Compound; Space group; Case; Method; Result
Sc2Te3; C2/m, #12; (010) slab, 18.2 Å thick; r²SCAN; E_surf 0.4 J/m²
Hf4ZrC5; I4/mmm; (110) surface, 6.9 Å film; PET-OMat-S (machine-learned potential); E_surf 1.7 J/m²
Hf2Ti2N; Cmmm; -; r²SCAN+rVV10+SOC; heat of formation -0.9 eV/atom
Mo3GaB3; Imm2, #44; -; HSE12s; density of electronic states g(E) within roughly 0.4 eV on either side of the Fermi level 0.294 states/eV per atom